crystal, system, functional, remark, result
amorphous SiO2 surface at a coverage of 4.1 OH per nm², "C atom (in a molecule with no bond to the surface; bonded to 2 H and 2 C) of intact adsorbed (2,4-dimethylpentadienyl)(ethylcyclopentadienyl)ruthenium, adsorbate coverage of 0.69 per nm²", r2SCAN ΔSCF on r2SCAN+rVV10 geometries, "not checked against measurements; one small patch, and a learned potential made the glass; the surface is metastable, as it has a lower form", core-level C 1s binding-energy shift (relative to C bonded to 2 H and 2 C in gaseous Ru(EtCp)(dmpd)) -0.34 eV; initial-state part of the C 1s shift (relative to C bonded to 2 H and 2 C in gaseous Ru(EtCp)(dmpd)) 0.29 eV; final-state (screening) part of the C 1s shift (relative to C bonded to 2 H and 2 C in gaseous Ru(EtCp)(dmpd)) -0.63 eV
the gas-phase reaction Si(CH3)3(OCH3) + SiH(NH2)3 → SiH(CH3)3 + Si(NH2)3(OCH3), second reactant: a molecular model of a hydride on nitride; surface modeled: silicon nitride, transition-state theory with Eckart tunneling on ωB97M-V//ωB97X-D3(BJ), not checked against measurements, log10 of the fraction of collisions leading to reaction at 100 °C (high-pressure limit) -22.0; log10 of the fraction of collisions leading to reaction at 200 °C (high-pressure limit) -18.9; log10 of the fraction of collisions leading to reaction at 300 °C (high-pressure limit) -16.8; log10 of the fraction of collisions leading to reaction at 400 °C (high-pressure limit) -15.4
0.25 ML O(hcp)/Ru(0001)-(2×2), "Cl atom (bonded to 3 Ru of the surface) of reacted HCl (split into Cl (on Ru) and H (on Ru)), adsorbate coverage of 0.99 per nm²", RPBE ΔSCF on r2SCAN+rVV10 geometries, not checked against measurements; other products may be lower, ΔBE(Cl 2p3/2) vs. Cl bonded to H in HCl(g) (adsorbate-free surface work function Φ added) -3.77 eV
"Ta in fcc Cu: grain-boundary diffusion, Σ9 (221)[1-10] symmetric tilt", -, r2SCAN, this method missed its lab check, "activation enthalpy of diffusion in the [1-10] direction, including any defect formation enthalpy 1.21 eV; activation enthalpy of diffusion in the [11-4] direction, including any defect formation enthalpy 1.43 eV"